First-principles data

A 2D sheet of tolbachite (CuCl2) (1 layer) was studied in LDA, where its magnetic moment equals 0.00 μB/atom.